Calculated properties

zirconium manganese germanide (Zr₂Mn₃Ge) [C2/m, no. 12] by r²SCAN -> E_f -0.3 eV/atom
Fr2LiAlBi2 [Ibam] by r2SCAN+rVV10 -> E_f -0.5 eV/atom
NbFe4Ga [F-43m] by r²SCAN -> E_f -0.1 eV/atom
rubidium gold cadmium oxide (Rb₂AuCdO) [P2₁/m, no. 11] by r2SCAN+rVV10 -> E_f -0.7 eV/atom
calcium scandium rhodium germanide (Ca₂ScRh₅Ge₂) [P4/mbm, no. 127] by r²SCAN -> E_f -0.7 eV/atom
SrGdCuTe₂S [Cmcm, no. 63] by r2SCAN+rVV10 -> E_f -1.6 eV/atom
lead chromium technetium oxide (PbCrTcO₆) [P312, no. 149] by r²SCAN -> E_f -1.7 eV/atom
magnesium cobalt nitride (Mg₂CoN₂) [C2/m, no. 12] by r²SCAN -> E_f -0.6 eV/atom
magnesium nickel phosphide (Mg₂Ni₃P) [P6₃/mmc, no. 194] by r²SCAN -> E_f -0.5 eV/atom
Mg-Pd-In compound Mg₈Pd₂In [C2/m, no. 12] by r²SCAN -> E_f -0.3 eV/atom
barium gallium nitride (BaGaN) [Cm, no. 8] by r²SCAN -> E_f -0.6 eV/atom
La-Ir-Zn-Ga compound La₂Ir₃ZnGa₄ [P-4m2, no. 115] by r²SCAN -> E_f -0.7 eV/atom
rubidium iridium fluoride (Rb₂IrF₆) [P-3m1, no. 164] by r²SCAN -> E_f -2.4 eV/atom
K3TlTe2 [Ibam] by r2SCAN+rVV10 -> E_f -1.0 eV/atom
titanium nickel arsenide (TiNi₅As) [P4/mmm, no. 123] by r²SCAN -> E_f -0.3 eV/atom
ordered MgIn₁.₇₅Ga₀.₂₅ [P-1, no. 2] by r²SCAN -> E_f -0.1 eV/atom